sp²-bonded a-BN, reaction B-N + NH3 → B-NH2 + H-N of one molecule with one B-N bond, at one 1.46 Å bond picked as typical, with the attacked B bonded to 3 N, and the leaving N to 3 B at angles of 106° and 128° to the bond, with the molecule beside it, before it reacts by r²SCAN+rVV10 (remark: the glass is a bond-switching model; other bonds change too; the molecule is no longer intact at the start) -> net charge on the attacked B by Bader partitioning 2.28 e, Bader charge q(N) of the leaving atom -2.23 e, Bader effective charge of the N atom originating from the molecule -1.45 e, AIM charge on the hydrogen atom being transferred 0.52 e
amorphous SiBCN with 8 at.% H (Si28B24N54C8H10 model), reaction B-C + H2O → B-OH + H-C of one molecule with one B-C bond, at one 1.55 Å bond picked as typical, with the attacked B bonded to 2 N and 1 C, and the leaving C to 2 B and 2 Si at angles of 99°, 111° and 118° to the bond, with the molecule beside it, before it reacts by r²SCAN+rVV10 (remark: the glass is a bond-switching model) -> net charge on the attacked B by Bader partitioning 2.20 e, Bader charge q(C) of the leaving atom -2.73 e, Bader effective charge of the O atom originating from the molecule -1.26 e, AIM charge on the hydrogen atom being transferred 0.62 e
Si28B6P4O75 model of BPSG with three B and two P for every 14 Si, reaction B-O + H2 → B-H + H-O of one molecule with one B-O bond, at one 1.35 Å bond picked as typical, with the attacked B bonded to 3 O, and the leaving O to 1 B and 1 Si at an angle of 149° to the bond, in the product by r²SCAN+rVV10 (remark: the glass is a bond-switching model; the attacked bond doesn't fully break) -> net charge on the attacked B by Bader partitioning 2.28 e, Bader charge q(O) of the leaving atom -1.54 e, partial charge (Bader) on the attacking H of the molecule -0.64 e, AIM charge on the hydrogen atom being transferred 0.72 e
borosilicate glass with four B to 15 Si (modelled as Si30B8O72), reaction B-O + H2O → B-OH + H-O of one molecule with one B-O bond, at one 1.36 Å bond picked for a low transition state, with the attacked B bonded to 3 O, and the leaving O to 1 B and 1 Si at an angle of 141° to the bond, in the product by r²SCAN+rVV10 (remark: the glass is a bond-switching model) -> net charge on the attacked B by Bader partitioning 2.43 e, Bader charge q(O) of the leaving atom -1.46 e, Bader effective charge of the O atom originating from the molecule -1.44 e, AIM charge on the hydrogen atom being transferred 0.66 e